Q: What does rVV10 give for PNO2F6 (space group Cmmm)?
A: The lowest optical phonon frequency at Γ (imaginary shown as negative) is 18.40 cm⁻¹.

Q: What does r²SCAN give for VSiGe (space group P3_212, #153)?
A: The formation energy per atom is -0.3 eV/atom.